First-principles data

formula & space group & system & theory & result & measured \\
\hline
MgPd6Au & P4/mmm, #123 & - & PBEsol & lattice constant a 3.912 Å; lattice constant c 7.851 Å; density 11.88 g/cm³; mean distance to the nearest neighbour 2.757 Å & - \\
Pd3Cu3Sn2 & R-3m, #166 & - & r²SCAN & lattice constant a 4.372 Å; lattice constant c 21.85 Å; density 10.29 g/cm³; mean distance to the nearest neighbour 2.653 Å; shortest distance from Pd to its first shell of neighbours 2.659 Å; longest distance from Pd to its first shell of neighbours 3.112 Å & - \\
Ca6Mg17Mn6 & Fm-3m & - & PBE & lattice constant a 14.09 Å & - \\
WHf2MoS5Se3 & Pm, #6 & - & r2SCAN+D3(BJ) & lattice constant a 5.933 Å; lattice constant b 3.363 Å; lattice constant c 12.58 Å; density 6.841 g/cm³; mean distance to the nearest neighbour 2.482 Å; β of the conventional cell 90.97 ° & - \\
CsYTi2O6 & P4/mmm, #123 & - & PBE & lattice constant a 3.997 Å; lattice constant c 7.812 Å; density 5.503 g/cm³; mean distance to the nearest neighbour 2.119 Å & - \\
Nb5MoN6 & Amm2, #38 & +2% uniaxial strain along [010] & PBE & lattice constant a 5.540 Å; lattice constant b 3.028 Å; lattice constant c 15.33 Å; density 8.322 g/cm³; mean distance to the nearest neighbour 2.190 Å; shortest distance from Nb to its first shell of neighbours 2.183 Å & - \\
SiO2 & P6222 & -2.4% uniaxial strain along [1-100] & PBEsol & lattice constant a 4.999 Å; lattice constant c 5.635 Å; density 2.421 g/cm³; mean distance to the nearest neighbour 1.614 Å; shortest distance from O to its first shell of neighbours 1.613 Å; longest distance from O to its first shell of neighbours 1.617 Å & unstrained SiO2 (high quartz (hexagonal, called α in source), P6222): density = 2.533 g/cm³ (high-temperature form); unstrained SiO2 (β-quartz, P6222): a = 5.01, c = 5.446 Å \\
TiCl2 & P-3m1, #164 & at 0.5 GPa & PBE+D3(BJ) & lattice constant a 3.234 Å; lattice constant c 6.197 Å; density 3.514 g/cm³; mean distance to the nearest neighbour 2.458 Å; shortest distance from Cl to its first shell of neighbours 2.458 Å; longest distance from Cl to its first shell of neighbours 2.458 Å & TiCl2 (P-3m1) at ambient pressure: a = 3.561, c = 5.875 Å, density = 3.13 g/cm³ (298 K) \\
In3AlP3As & P3m1 & -0.75% uniaxial strain along [0001] & r²SCAN & lattice constant a 4.128 Å; lattice constant c 13.49 Å; density 4.498 g/cm³; mean distance to the nearest neighbour 2.492 Å; shortest distance from In to its first shell of neighbours 2.538 Å; longest distance from In to its first shell of neighbours 2.621 Å & - \\
Pt3PdGeSi3 & Pm, #6 & -2.4% uniaxial strain along [010] & PBEsol & lattice constant a 5.663 Å; lattice constant b 3.506 Å; lattice constant c 6.074 Å; density 11.68 g/cm³; mean distance to the nearest neighbour 2.446 Å; shortest distance from Pt to its first shell of neighbours 2.424 Å & - \\
ordered GaAs0.875P0.125 & P3m1, #156 & -0.8% biaxial strain in the (0001) plane & PBEsol & lattice constant a 3.937 Å; lattice constant c 26.24 Å; density 5.247 g/cm³; mean distance to the nearest neighbour 2.417 Å; shortest distance from Ga to its first shell of neighbours 2.367 Å; longest distance from Ga to its first shell of neighbours 2.458 Å & - \\
ordered Si0.5Sn0.5 & R3m, #160 & - & PBE & lattice constant a 4.275 Å; lattice constant c 52.95 Å; density 4.363 g/cm³; mean distance to the nearest neighbour 2.561 Å; shortest distance from Sn to another atom 2.606 Å & - \\
CsRbCd2F6 & Fm-3m, #225 & - & PBE & lattice constant a 9.066 Å; density 4.967 g/cm³; mean distance to the nearest neighbour 2.454 Å; shortest distance from F to its first shell of neighbours 2.266 Å; longest distance from F to its first shell of neighbours 2.266 Å & - \\
GdRuCo3B & P6/mmm, #191 & - & PBE+U & lattice constant a 5.042 Å; lattice constant c 7.048 Å & - \\
pyrite-type MgF2 & - & at 10 GPa & PBEsol & lattice constant a 4.817 Å; density 3.702 g/cm³; mean distance to the nearest neighbour 1.968 Å; shortest distance from Mg to its first shell of neighbours 1.968 Å; longest distance from Mg to its first shell of neighbours 1.968 Å; change in volume -7.295 % & MgF2 (P42/mnm) at ambient pressure: density = 3.148 g/cm³ (theoretical density) \\
Ga8N5P3 & P3m1 & +1.5% biaxial strain in the (0001) plane & PBE & lattice constant a 3.517 Å; lattice constant c 22.70 Å; density 4.922 g/cm³; mean distance to the nearest neighbour 2.071 Å; shortest distance from P to its first shell of neighbours 2.259 Å; longest distance from P to its first shell of neighbours 2.395 Å & - \\